Computed values

- a-InGaZnO₄ obtained at a quenching rate of 3 K ps⁻¹, Ga atom (with a share of the trapped electrons; neighbours O at 1.86, 1.89 and 2.14 Å; nearest metal Zn at 2.49 Å; 1.63 Å from the defect) at an O vacancy (charge 0; the missing O was bonded to 1 In, 1 Ga and 2 Zn; nearest metals Ga at 1.6 Å, Zn at 1.9 Å, Zn at 2.5 Å, In at 2.5 Å and Ga at 3.5 Å): r2SCAN ΔSCF (remark: not checked against measurements; a learned potential made the glass) core-level Ga 2p binding-energy shift (relative to its element's mean in the defect-free film) -0.91 eV